Computed values

Task: estimate the r²SCAN result for Mo2Sr3Ba3N8 (P212121).
Answer: mean Bader basin volume (Ba) 26.7 Å³, mean Bader basin volume (Sr) 18.4 Å³, mean Bader basin volume (Mo) 11.8 Å³ and mean Bader basin volume (N) 19.5 Å³

Task: estimate the r2SCAN+U result for PuPb2CsO6 (R3).
Answer: mean Bader basin volume (Cs) 35.8 Å³, mean Bader basin volume (Pb) 24.8 Å³, mean Bader basin volume (Pu) 13.0 Å³ and mean Bader basin volume (O) 16.3 Å³

Task: estimate the r2SCAN+rVV10 result for C18H24I2 (P-1).
Answer: mean Bader basin volume (C) 7.3 Å³, mean Bader basin volume (H) 6.2 Å³ and mean Bader basin volume (I) 44.0 Å³

Task: estimate the r2SCAN+rVV10 result for SnTlPS4 (Pna21).
Answer: mean Bader basin volume (Tl) 30.2 Å³, mean Bader basin volume (Sn) 22.5 Å³, mean Bader basin volume (P) 9.7 Å³ and mean Bader basin volume (S) 27.5 Å³

Q: What does r²SCAN give for Al3Be2NiHf3 (P-62m)?
A: The mean Bader basin volume (Hf) is 15.5 Å³, the mean Bader basin volume (Ni) is 23.6 Å³, the mean Bader basin volume (Be) is 9.8 Å³ and the mean Bader basin volume (Al) is 15.4 Å³.

Task: estimate the r²SCAN result for Ga3AuHf4 (Pmm2).
Answer: mean Bader basin volume (Hf) 15.7 Å³, mean Bader basin volume (Au) 26.1 Å³ and mean Bader basin volume (Ga) 20.9 Å³

Q: What does r2SCAN+U give for K5NaCe2S6O24 (C2/m)?
A: The mean Bader basin volume (K) is 19.4 Å³, the mean Bader basin volume (Na) is 8.2 Å³, the mean Bader basin volume (Ce) is 17.0 Å³, the mean Bader basin volume (S) is 3.5 Å³ and the mean Bader basin volume (O) is 15.8 Å³.

Task: estimate the r2SCAN+rVV10 result for NpLa2Cs3Se6 (C2/m).
Answer: mean Bader basin volume (Cs) 38.8 Å³, mean Bader basin volume (La) 22.5 Å³, mean Bader basin volume (Np) 22.8 Å³ and mean Bader basin volume (Se) 39.6 Å³